DFT results

Cu₂SrBaO₄ (P4/mmm) by r2SCAN shifted to the HSE06 gap -> computed E_onset − Eg 0.57 eV, direct absorption onset at α = 10 μm⁻¹ 2.54 eV, α_direct at λ = 589 nm 0.00 per μm, ideal solar cell efficiency η (thickness L = 0.5 μm, direct absorption) 9.7 %